Simulation summary

crystal	space group	system	method	remark	result	measured
InGaSb2	Cm	-	PET-MAD-S 1.6 (machine-learned potential)	-	cell volume per atom 32.0 Å^3/atom	-
SnFe₃	P6₃/mmc	Pb replacing Sn (Pb_{Sn}), 25% Pb	DFT-PBEsol	-	D(E) averaged from about 0.4 eV below to about 0.4 eV above E_F 0.735 states/eV per atom; degree of spin polarisation around E_F -17.38 %; total magnetization of the cell 26.76 μ_B; largest local spin magnetic moment μ_spin 2.250 μ_B	-
Sb₂SSeI₂	Pmn2₁	-	r2SCAN+D4	-	theoretical max. energy gap near E_F 1.712 eV; theoretical highest occupied to lowest unoccupied eigenvalue gap 1.712 eV	-
ordered Hf₀.₅Zr₀.₅	-	film, in (11-20) orientation,, about 10 Å thick, with Ga for the outermost Hf	DFT-PBE	-	D(E) averaged from about 0.2 eV below to about 0.2 eV above E_F 1.274 states/eV per atom	-
orthorhombic perovskite TiBaO₃	-	neutral vacant Ti site (Va_{Ti}), under -1.6% of biaxial strain in the (001) plane, 30-atom cell, from the pure elements	DFT-PBEsol	-	formation energy 14.73 eV	-
GaNiS₂BrCl	-	isolated sheet	DFT-PBEsol	doubtful	workfunction 5.54 eV	-
ordered Mg₀.₅Cd₀.₅Se (110)	I-42d	10.6 Å film	PBE+D3(BJ)	-	electron affinity (EA) 3.85 eV	-
zinc-blende SiGe	F-43m	B substituting for Si, 1 in 16	SevenNet-l3i5 (machine-learned potential)	-	substitutional energy 0.85 eV	-
ZnCd₂MgS₂O₂	Amm2	neutral vacant Cd site (Va_{Cd}), 32-atom cell	DFT-PBE	-	total magnetization of the cell 1.985 μ_B; largest local spin magnetic moment μ_spin 0.236 μ_B	-
In2PAs	R-3m	-	WC+SOC	-	D(E) averaged from about 0.2 eV below to about 0.2 eV above E_F 0.529 states/eV per atom; average electron speed at the Fermi level 6.927 10⁵ m/s	-
SnPtSe2S2	-	sheet	DFT-r2SCAN	-	VBM depth below vacuum 6.28 eV	-
spinel Co₂ZnS₄	-	neutral F interstitial defect (Fᵢ), 28-atom cell	revPBE	doubtful: the moment doesn't fit the electron count, so bands are partly filled on this k-mesh	theoretical highest occupied to lowest unoccupied eigenvalue gap 0.000 eV	-
monoclinic ZrO2	P21/c	(010) surface, 10.5 Å film	DFT-PBE	-	specific surface energy 2.18 J/m^2	ZrO2 (monoclinic, P21/c): mean surface energy = 3.4 J/m² (surface enthalpy, anhydrous surface, averaged over facets, calorimetry on nanoparticles)
W3MoSe4TeS3	Pm	-	PBE+D3(BJ)	-	average distance from Te to its 3 nearest neighbors 2.706 angstrom; average distance from S to its 3 nearest neighbors 2.409 angstrom	-
CuBa₂O₂Se	P4/mmm	neutral vacant Cu site (Va_{Cu}), 24-atom cell	DFT-PBE	doubtful	D(E) averaged from about 0.4 eV below to about 0.4 eV above E_F 0.346 states/eV per atom	-
trigonal Te (10-11)	P3₁21	19.2 Å film	HSE06+D3(BJ)	-	theoretical energy gap 0.00 eV	bulk Te (hexagonal, P3121): band gap = 0.34 eV
Mg2CdZnO4	P4mm	(110) surface, 8.8 Å film	DFT-PBEsol	-	specific surface energy 0.64 J/m^2	-
Si₅C₃Ge₂	I-4m2	-	PW91	doubtful: it includes the strain energy of another functional's geometry	formation energy 0.23 eV atom⁻¹	-
TiScBi₂O₆	R3	-	DFT-r2SCAN	doubtful: it includes the strain energy of another functional's geometry	formation energy -2.38 eV atom⁻¹	-
Mo₂Nb (0001)	P-3m1	8.4 Å film	rVV10	doubtful: it includes the strain energy of another functional's geometry	specific surface energy 3.38 J/m^2	-
MoW₂Nb	Imm2	-	PET-OMAD-S (machine-learned potential)	-	lowest Γ-point phonon frequency excluding acoustic modes (imaginary reported as negative) 143.0 cm-1	-
ordered Zn₀.₂₅Cd₀.₇₅S	P-43m	-	PET-OMAD-S+D3(BJ) (machine-learned potential)	-	cell volume per atom 22.6 Å^3/atom	-
Al₂Rh	Fm-3m	Si replacing Al (Si_{Al}), 1 in 16	AM05	-	D(E) averaged from about 0.4 eV below to about 0.4 eV above E_F 0.425 states/eV per atom	-
AlIn₄P₄Sb	I-4	-	PET-OMAD-S (machine-learned potential)	-	formation energy -0.22 eV atom⁻¹	-